When W2As3 (C2/m, no. 12) is calculated with DFT-PBEsol, the density of electronic states g(E) within roughly 0.4 eV on either side of the Fermi level is 0.394 states/eV per atom.

When a (001) thin film of AgPt5Mg6 (about 14 Å thick ({101} on the underlying tetragonal axes)) is calculated with DFT (LDA), the workfunction is 4.46 eV.

We ran PET-OMat-S (machine-learned potential) on TlHg2AgS4 (I-42m, no. 121) and found that its second-order elastic constant C44 is 24.17 GPa and its νH is 0.348.

When a neutral vacant zirconium site (next to 7 Cu) in Cu3CoZr4 (Pmm2, no. 25) (32-atom cell) is calculated with rMS-RPBEl, the density of electronic states g(E) within roughly 0.4 eV on either side of the Fermi level is 0.949 states/eV per atom.

When PdBaCl4 (010) (Pbcn, no. 60) (6.2 Å film) is calculated with DFT-PBEsol, the electron affinity (EA) is 4.26 eV.

When fluorite-type NiSi2 (311) (4.9 Å film) is calculated with DFT-r2SCAN, the workfunction is 4.88 eV. In the lab, NiSi2 (Fm-3m) shows a work function of 5.03 eV.

When CaBa5As6 (Amm2, no. 38) is calculated with PET-OMat-S (machine-learned potential), the polycrystalline shear modulus in the Voigt-Reuss-Hill approximation is 15.68 GPa, the VRH Young's modulus is 40.39 GPa, the highest Gamma-point phonon wavenumber of the calculated cell is 208.8 cm^-1, the ΔE_mix vs. P-62m CaAs and P-62m BaAs is 12.26 meV per atom, the νH is 0.288 and the polycrystalline P-wave velocity is 3.377 km/s.

When neutral interstitial nitrogen in Sc4CN (P2/m, no. 10) (24-atom cell) is calculated with DFT-HSE06, the density of electronic states g(E) within roughly 0.4 eV on either side of the Fermi level is 0.503 states/eV per atom.

When CdZn3O4 (I-42m) is calculated with DFT-PBEsol, the lowest optical-branch frequency at the BZ center (negative for an imaginary mode) is 101.3 cm^-1.

We ran DFT-PBEsol on InHgTlBr3Cl3 (P1, no. 1) and found that its mean atomic volume is 32.0 Å^3/atom.

We ran DFT-PBEsol on neutral lithium at an interstitial site in Al2Ga5P7 (R3m, no. 160) (42-atom cell, from the pure elements) and found that its defect formation energy is 0.53 eV.

When the (010) surface of BaNiF4 (Cmc21) (14.4 Å film) is calculated with DFT-HSE06, the largest single-site spin moment (m_max) is 1.799 μ_B.

When a neutral vacant barium site in Ru2BaBP (I4mm, no. 107) (25-atom cell) is calculated with DFT-PBEsol (remark: doubtful: the average over energy may be far from the value at the Fermi level itself, and can even change the other way), the density of electronic states g(E) within roughly 0.4 eV on either side of the Fermi level is 0.451 states/eV per atom.

We ran DFT-r2SCAN on ordered Hg0.5Zn0.5S (010) (Pna21, no. 33) (11.9 Å film) and found that its E_vac − E_VBM is 6.08 eV.

We ran TPSS on Mg2HfTiO6 (R3) (remark: doubtful: it includes the strain energy of another functional's geometry) and found that its formation energy from the elements is -3.12 eV/atom.

We ran DFT-r2SCAN on HgCd4S2TeSe2 (Cm, no. 8) and found that its mean interatomic distance between selenium and its 4 nearest neighbouring atoms is 2.667 Å and its mean interatomic distance between tellurium and its 4 nearest neighbouring atoms is 2.807 Å.

We ran DFT (LDA) on La2SbSe (R-3m, no. 166) and found that its density of electronic states g(E) within roughly 0.2 eV on either side of the Fermi level is 0.467 states/eV per atom and its mean Fermi velocity ⟨vF⟩ is 5.298 10⁵ m/s.

When the (10-10) surface of CaZnIn (P-62m) (12.6 Å film) is calculated with DFT-HSE06 (remark: doubtful), the workfunction is 3.06 eV.

When cadmium on the aluminum site in AlGa4Pd (I4/mcm, no. 140) (12.5% Cd) is calculated with DFT-HSE06, the density of electronic states g(E) within roughly 0.4 eV on either side of the Fermi level is 0.220 states/eV per atom.

When Y2LaMg2 (Cmcm, no. 63) is calculated with DFT-PBEsol, the formation energy from the elements is -0.07 eV/atom.

When Pt5ScGe (P4/mmm, no. 123) is calculated with DFT-r2SCAN, the lattice parameter along the a axis is 3.978 Å, the lattice constant c is 7.127 Å, the mass density is 16.10 g cm⁻³, the avg. NN distance rNN is 2.606 Å and the mean interatomic distance between germanium and its 8 nearest neighbouring atoms is 2.523 Å.

We ran AM05 on niobium on the tantalum site in AlIrTcTa (F-43m, no. 216) (25% Nb) and found that its density of electronic states g(E) within roughly 0.4 eV on either side of the Fermi level is 0.109 states/eV per atom.

When Pt3Fe2 (100) (Fdd2, no. 43) (9.2 Å film) is calculated with DFT-PBEsol, the surface energy is 1.72 J m⁻².

We ran HLE16 on Hf2N2Se (100) (Immm, no. 71) (7.1 Å film) and found that its electron affinity (EA) is 3.58 eV.